HSE06 run on GeO₄Sn (Pmmm, no. 47), ε_[100] = +1.5%, uniaxial (remark: without LO-TO splitting) finished: maximum zone-center phonon frequency (no LO-TO splitting) = 872 cm⁻¹
AM05 run on Ga₃La₂Sc (P4/mmm, no. 123) (remark: without LO-TO splitting) finished: maximum zone-center phonon frequency (no LO-TO splitting) = 193 cm⁻¹
r2SCAN run on FeNaS₃ (R3̄, no. 148), +2% (0001) biaxial strain (remark: without LO-TO splitting) finished: maximum zone-center phonon frequency (no LO-TO splitting) = 399 cm⁻¹
PBEsol run on InAlAsP (Pmmn) (remark: without LO-TO splitting) finished: maximum zone-center phonon frequency (no LO-TO splitting) = 300 cm⁻¹
HSE06 run on BiIn₄Pd₄Sb₃ (P4̄3m, no. 215) (remark: without LO-TO splitting) finished: maximum zone-center phonon frequency (no LO-TO splitting) = 163 cm⁻¹
PET-MAD-S 1.6 (machine-learned potential) run on BaSrZn₂ (P4/mmm, no. 123) (remark: without LO-TO splitting) finished: maximum zone-center phonon frequency (no LO-TO splitting) = 136 cm⁻¹
PBEsol run on Pt5Ag3 (Cmmm) (remark: without LO-TO splitting) finished: maximum zone-center phonon frequency (no LO-TO splitting) = 206 cm⁻¹
r²SCAN+D3(BJ)-ATM run on MoO₆Zn₃ (R3, no. 146) (remark: without LO-TO splitting) finished: maximum zone-center phonon frequency (no LO-TO splitting) = 801 cm⁻¹
r2SCAN run on Al₃As₅Ga₂ (I4̄m2, no. 119) (remark: without LO-TO splitting) finished: maximum zone-center phonon frequency (no LO-TO splitting) = 394 cm⁻¹
r2SCAN run on Ni3PdGa8 (Pm-3m) (remark: without LO-TO splitting) finished: maximum zone-center phonon frequency (no LO-TO splitting) = 237 cm⁻¹
HSE06 run on FeGaRhZr (F4̄3m, no. 216), external pressure of 3 GPa (remark: without LO-TO splitting) finished: maximum zone-center phonon frequency (no LO-TO splitting) = 258 cm⁻¹
PBEsol run on Al₃P₂Sb (P4̄m2, no. 115) (remark: without LO-TO splitting) finished: maximum zone-center phonon frequency (no LO-TO splitting) = 435 cm⁻¹
PBEsol run on CuNiCo4 (F-43m), on the lattice of TiNiCo4 (remark: without LO-TO splitting) finished: maximum zone-center phonon frequency (no LO-TO splitting) = 437 cm⁻¹
r2SCAN run on Hg5S3Te2 (Imm2) (remark: without LO-TO splitting) finished: maximum zone-center phonon frequency (no LO-TO splitting) = 263 cm⁻¹
PET-OMAD-S (machine-learned potential) run on B₆Nb₂Ta (R3̄m, no. 166) (remark: without LO-TO splitting) finished: maximum zone-center phonon frequency (no LO-TO splitting) = 778 cm⁻¹
r2SCAN run on Ti2Ru3P2 (R3m) (remark: without LO-TO splitting) finished: maximum zone-center phonon frequency (no LO-TO splitting) = 329 cm⁻¹
SevenNet-l3i5 (machine-learned potential) run on Au₂InPd₂ (C2/m, no. 12) (remark: without LO-TO splitting) finished: maximum zone-center phonon frequency (no LO-TO splitting) = 152 cm⁻¹
r2SCAN run on As₂B₃GaSb₂ (Cm, no. 8), ε_[010] = -1%, uniaxial (remark: doubtful: differences from other cells or methods may come from unequal k-meshes, smearings or other settings; without LO-TO splitting) finished: maximum zone-center phonon frequency (no LO-TO splitting) = 620 cm⁻¹
LDA+SOC run on IrTe₂Tl (P3̄m1, no. 164) (remark: without LO-TO splitting) finished: maximum zone-center phonon frequency (no LO-TO splitting) = 183 cm⁻¹
PBEsol run on HfSi₂Zr (Amm2, no. 38) (remark: without LO-TO splitting) finished: maximum zone-center phonon frequency (no LO-TO splitting) = 412 cm⁻¹
PET-OMAD-S (machine-learned potential) run on AuPd₄ (Immm, no. 71), +1.5% (010) biaxial strain, out-of-plane dimension fixed (remark: without LO-TO splitting) finished: maximum zone-center phonon frequency (no LO-TO splitting) = 194 cm⁻¹
r2SCAN run on GePd₄ (Cmmm, no. 65) (remark: without LO-TO splitting) finished: maximum zone-center phonon frequency (no LO-TO splitting) = 239 cm⁻¹
PBEsol+D3(BJ) run on As₂Mg₂Sr (I4/mmm, no. 139) (remark: without LO-TO splitting) finished: maximum zone-center phonon frequency (no LO-TO splitting) = 334 cm⁻¹
r²SCAN+rVV10 run on I₆Pb₂V (C2/m, no. 12), at the lattice parameters of VSn₂I₆ (remark: without LO-TO splitting) finished: maximum zone-center phonon frequency (no LO-TO splitting) = 190 cm⁻¹
PBEsol run on Cl₄Cs₂Yb (I4/mmm, no. 139), +1.5% (001) biaxial strain (remark: without LO-TO splitting) finished: maximum zone-center phonon frequency (no LO-TO splitting) = 227 cm⁻¹
PET-MAD-S 1.6 (machine-learned potential) run on BaITe (Immm, no. 71) (remark: without LO-TO splitting) finished: maximum zone-center phonon frequency (no LO-TO splitting) = 180 cm⁻¹
rVV10 run on ZrVS3Se (P3m1) (remark: without LO-TO splitting) finished: maximum zone-center phonon frequency (no LO-TO splitting) = 350 cm⁻¹
HSE06 run on Ti2HfBi (P4/mmm), on the lattice of Ti2TaBi (remark: without LO-TO splitting) finished: maximum zone-center phonon frequency (no LO-TO splitting) = 247 cm⁻¹
r²SCAN+rVV10 run on Mo₂SSe₇V₂ (P3m1, no. 156) (remark: without LO-TO splitting) finished: maximum zone-center phonon frequency (no LO-TO splitting) = 429 cm⁻¹
PBEsol run on PdCuGa2 (Fm-3m) (remark: without LO-TO splitting) finished: maximum zone-center phonon frequency (no LO-TO splitting) = 163 cm⁻¹
PET-OMat-S (machine-learned potential) run on CsKMg₄P₄Rb₂ (I4mm, no. 107) (remark: without LO-TO splitting) finished: maximum zone-center phonon frequency (no LO-TO splitting) = 329 cm⁻¹
r2SCAN run on Sr2RuAlO6 (Fm-3m), +1% biaxial strain in the (001) plane (remark: not the ground state; without LO-TO splitting) finished: maximum zone-center phonon frequency (no LO-TO splitting) = 808 cm⁻¹